At the PET-OMat-S (machine-learned potential) level, silicon replacing arsenic (Si(As)) (7-fold site) in orthorhombic CaAs2 in No. 62 (substituted fraction x = 1/16) shows a substitution energy of 0.76 eV.
According to PET-OMAD-S (machine-learned potential), rhodium replacing niobium (Rh(Nb)) in hexagonal NbB2 (substituted fraction x = 1/8) has a substitution energy of 3.04 eV.
At the rev-vdW-DF2 level, yttrium replacing tin (Y(Sn)) in kesterite-type SnZnCu2S4 (substituted fraction x = 1/4) (remark: doubtful: it includes the strain energy of another functional's geometry) shows a substitution energy of -2.95 eV.
At the DFT-PBEsol level, hafnium replacing titanium (Hf(Ti)) in tetragonal Co3TaTi2 in No. 123 (substituted fraction x = 1/8) shows a substitution energy of 0.50 eV.
At the DFT-HSE06 level, In substituting for Co in L12 TaCo3 in Pm-3m (1 in 24) shows a substitution energy of 1.22 eV.
According to BEEF-vdW, Zr substituting for Nb in Sr2NbO4 in I4/mmm (1 in 5) (remark: doubtful: it includes the strain energy of another functional's geometry) has a substitution energy of -2.29 eV.
At the DFT-HSE06 level, cobalt replacing iron (Co(Fe)) in tetragonal FeScSi in No. 129 (substituted fraction x = 1/8) shows a substitution energy of -1.19 eV.
According to DFT-PBEsol, chromium replacing tungsten (Cr(W)) in C14 WBe2 (substituted fraction x = 1/12) has a substitution energy of 0.43 eV.
At the DFT-HSE06 level, antimony replacing tungsten (Sb(W)) in hexagonal Al5W in No. 182 (substituted fraction x = 1/8) shows a substitution energy of 4.30 eV.
According to DFT-HSE06, zinc replacing nickel (Zn(Ni)) (next to 3 Ni, 6 Ru and 5 Si) in trigonal NiRuSi in No. 156 (substituted fraction x = 1/12) (remark: doubtful: it includes the strain energy of another functional's geometry) has a substitution energy of 1.16 eV.
According to DFT-r2SCAN, Zn substituting for Al in NbAuAl in P-6m2 (1 in 12) has a substitution energy of 0.55 eV.
At the DFT-HSE06 level, molybdenum replacing aluminum (Mo(Al)) in AlTi2C MAX phase (substituted fraction x = 1/8) shows a substitution energy of 2.56 eV.
According to r2SCAN+D3(BJ)-ATM, iridium replacing zinc (Ir(Zn)) in orthorhombic ZnCu2GeS4 (substituted fraction x = 1/4) has a substitution energy of 3.15 eV.
According to SevenNet-l3i5 (machine-learned potential), germanium replacing copper (Ge(Cu)) in hexagonal SnCu3 in No. 194 (substituted fraction x = 1/18) has a substitution energy of 0.55 eV.
According to DFT (LDA), tin replacing gallium (Sn(Ga)) (site 2 of 2) in monoclinic ordered Sc0.625Ga0.375N in No. 10 (substituted fraction x = 1/6) (remark: doubtful: it includes the strain energy of another functional's geometry) has a substitution energy of 1.44 eV.
According to DFT (LDA), zirconium replacing uranium (Zr(U)) in cubic U3Sb4 in No. 220 (substituted fraction x = 1/12) has a substitution energy of -1.15 eV.